Simulation summary

With r²SCAN+rVV10, we obtain for P-site Cl (Cl_P) in SrScP (No. 129) (site fraction 1/8) a density of states within about 0.4 eV of the Fermi level of 0.758 states/eV per atom.